Q: What does r2SCAN give for PtZr₈As₄Te₈ in R3̄m?
A: The bulk modulus B is 66 GPa.

Q: What does r2SCAN give for Li₄CaAl₂ in I4/mmm?
A: The bulk modulus B is 33 GPa.

Task: estimate the r²SCAN+rVV10 result for KCa7InSn6Te7O42 in P3.
Answer: bulk modulus B 106 GPa

Q: What does r2SCAN give for Nb₁₀O₂₃ in C2/m?
A: The bulk modulus B is 171 GPa.

Task: estimate the r2SCAN result for CaYO₂ in R3̄m.
Answer: bulk modulus B 92 GPa

Task: estimate the r²SCAN+rVV10 result for La3AgSiSe7 in P63.
Answer: bulk modulus B 59 GPa

Task: estimate the LDA result for anti-CdI2-type dititanium oxide.
Answer: bulk modulus B 211 GPa

Q: What does r2SCAN give for Bi2O2S in Pnnm?
A: The bulk modulus B is 57 GPa.